DFT results

Calculations on Zr2NbN3 [P-3m1] with PBEsol yield a volume of 11.3 Å^3/atom.
Calculations on monoclinic Mg4Se3Te [Cm, monoclinic] with TPSS (remark: doubtful: it includes the strain energy of another functional's geometry) yield an E_form of -1.22 eV/atom.
Calculations on orthorhombic TaNbBi2O10 [Amm2, orthorhombic] with HISS yield a lowest optical-branch frequency at the BZ center (negative for an imaginary mode) of 50.11 1/cm.
With r2SCAN, we obtain for rhombohedral La4Mg3Ga [R-3m, rhombohedral] (at 2 GPa) an a-axis length of 5.446 angstrom, a unit-cell parameter c of 26.75 angstrom, a crystal density of 5.062 g cm⁻³, an average nearest-neighbor distance of 3.265 angstrom, a minimum first-shell coordination distance d_min of Ga of 3.211 angstrom and a maximum first-shell Ga–neighbour separation r_max of 3.298 angstrom.
Calculations on tetragonal NaLi2BrI2 [I4/mmm, tetragonal] (at 4 GPa) with PBEsol (remark: without LO-TO splitting) yield a top zone-centre optical mode of 237 1/cm.
With PBEsol, we obtain for monoclinic Al6SbAsTe4 [C2/m, monoclinic] a bulk modulus B_0 of 66 GPa.
With r²SCAN+rVV10, we obtain for MgZn6In [P-6m2] a D(E) averaged from about 0.2 eV below to about 0.2 eV above E_F of 0.305 states/eV per atom.
Calculations on rhombohedral GaAsO3 [R3m, rhombohedral] with PBEsol yield a CBM effective mass of 0.36 m₀.
Calculations on Zr3TiBi2As2 [P3m1] with PET-OMat-S (machine-learned potential) yield a bulk modulus B_0 of 96 GPa.
Calculations on rhombohedral Cd5SSeTe3 [R3m, rhombohedral] (-1.6% uniaxial strain along [0001]) with PBEsol yield an energy relative to the unstrained structure of 1.364 meV atom⁻¹ and a uniaxial stress (tension positive) of -0.876 GPa.
Calculations on orthorhombic V3CN2 [Amm2, orthorhombic] with MACE-MPA-0 (machine-learned potential) yield a lowest optical-branch frequency at the BZ center (negative for an imaginary mode) of 32.87 1/cm.
With PBEsol, we obtain for GaB2P3 [P3m1] a lowest optical-branch frequency at the BZ center (negative for an imaginary mode) of 103.8 1/cm.